Calculated properties

r²SCAN run on monoclinic Sn3SeTe2 [C2/c], constrained to the Pb3SeTe2 lattice finished: mean nearest-neighbor separation = 3.060 Å, ⟨d_NN⟩ (Sn site, 6-fold coordination) = 3.215 Å
r2SCAN+D3(BJ) run on monoclinic AlBiS [C2/m], constrained to the InBiS lattice finished: mean nearest-neighbor separation = 2.446 Å, ⟨d_NN⟩ (Al site, 4-fold coordination) = 2.467 Å
GGA-PBEsol run on hexagonal Fe3As [P63/mmc], 120° spin structure finished: mean nearest-neighbor separation = 2.490 Å
GGA-PBEsol run on tetragonal UNiP2 [P4/nmm], ε_biax = +1.5% in the (001) plane, all other strains zero finished: mean nearest-neighbor separation = 2.529 Å, shortest center-to-vertex distance in the U coordination polyhedron = 2.833 Å, longest center-to-vertex distance in the U coordination polyhedron = 3.010 Å